DFT results

MgTiF6 (space group R-3)
functional: an independent-particle absorption spectrum (r²SCAN, shifted to HSE06's gap)
birefringence at 589 nm: 0.001
refractive index at 589 nm: 1.52
calculated height of the onset of absorption above the band gap: 0.02 eV